Simulation summary

Formula, Symmetry, Method, Volume [Å³/atom]
CuRa, "R-3m, #166", r2SCAN+rVV10, 37
Ba11Te9F4, "R-3m, #166", r2SCAN+rVV10, 38
IrBaP, "P213, #198", DFT (PBE), 23
lithium aluminum disulfide (LiAlS2), "F-43m, #216", r2SCAN meta-GGA, 20